DFT results

r2SCAN+rVV10 with HSE06 band edges predicts that I41/a CaZnF4(001) on Pna21 CdP2(100) has a VBM of CaZnF4 relative to CdP2 of -5.79 eV and a CBM of CaZnF4 relative to CdP2 of -0.0834 eV.
r2SCAN+rVV10 predicts that the tetragonal BaCu2O2(100)/tetragonal MnF2(101) interface has an ideal work of separation (W_sep) of 1.08 J/m^2, a smallest cross-interface atomic separation of 2.09 Å and an interfacial dipole shift of -1.38 eV.
r2SCAN+rVV10 gives Cr(110) on YOF(0001) (rhombohedral oxyfluoride structure) an interfacial separation of 1.84 Å.
r2SCAN+rVV10 gives the CsCl-type TmTl(111)/fcc Au(111) interface an ideal work of separation (W_sep) of 3.16 J/m^2, a smallest cross-interface atomic separation of 2.65 Å and a contact potential V_c of -2.16 eV.
HSE06+SOC predicts that AlP0.3125Sb0.6875/In0.9375Al0.0625P on InP(110) has a CBM of In0.9375Al0.0625P relative to AlP0.3125Sb0.6875 of -0.407 eV, a VBM of AlP0.3125Sb0.6875 relative to In0.9375Al0.0625P of 0.608 eV, a calculated energy gap of AlP0.3125Sb0.6875 of 1.27 eV and a calculated energy gap of In0.9375Al0.0625P of 1.47 eV.
r2SCAN+rVV10 gives R-3m Bi4Te3(10-11) on R-3m NaYS2(10-14) an ideal work of separation (W_sep) of 0.337 J/m^2, a smallest cross-interface atomic separation of 2.91 Å and an interfacial dipole shift of 0.749 eV.
r2SCAN+rVV10 gives the fcc Au(111)/fcc Pt(111) interface an ideal work of separation (W_sep) of 2.95 J/m^2, a smallest cross-interface atomic separation of 2.66 Å and a contact potential V_c of -0.562 eV.
r2SCAN+rVV10 gives P-4m2 AlGaAs2(001) [zincblende (100)] on Pnnm RuP2(101) an ideal work of separation (W_sep) of 1.76 J/m^2, a smallest cross-interface atomic separation of 2.28 Å and an interfacial dipole shift of -0.517 eV.